With DFT (r2SCAN), we obtain for a neutral Ra vacancy in Ra2ZnBi2 (space group C2/c) (30-atom cell) an average outward displacement of the defect's nearest neighbors of -0.118 angstrom and a largest atomic shift in the host crystal of 0.944 angstrom.
With DFT (PBEsol), we obtain for Gd3Pd3CdSn2 (space group Amm2) an atomic volume of 21.4 Å^3/atom.
Calculations on Si substituting for Al (site 6 of 6) in CoCu3Al6 (space group P3m1) (1 in 18) with DFT (r2SCAN) yield a N(E) within ~0.4 eV of E_F of 0.213 states/eV per atom.
Calculations on orthorhombic Ta2Ti2Zn (space group Fmmm) with DFT (r2SCAN) yield a N(E) within ~0.2 eV of E_F of 1.196 states/eV per atom.